cubic ordered CoGa0.5Al0.5 (Fm-3m, #225) by r2SCAN meta-GGA → volume 11.5 Å³/atom